DFT results

r2SCAN + defect scattering theory predicts that Pd2Al3 in P-3m1 (remark: not checked against measurements) has a residual resistivity per at.% of excess Pd (dilute limit, with interstitial Pd as the compensating defect) of 11.5 μΩ cm and a residual resistivity per at.% of excess Al (dilute limit, with Al on Pd's site as the compensating defect) of 7.89 μΩ cm.